compound; space group; system; theory; result
Ti₃Ta₃Ru₄Cu₂; P3̄m1, trigonal; (0001) biaxial strain, ε = +1.2%; DFT-PBE; "total energy per atom referenced to zero strain 4.437 meV per atom; average in-plane normal stress (+ tensile, − compressive) 3.793 GPa"
Sc₂Ge₂Te₅; P3̄m1, trigonal; -; DFT (LDA); reciprocal of the direction-averaged inverse hole effective mass 0.531 m0